First-principles data

According to vdW-DF3-opt1, ZnPdIr$_{2}$Sc$_{4}$ (space group R-3m) has a mean density of states in a window of roughly ±0.4 eV centred on E$_{F}$ of 0.587 states/eV per atom.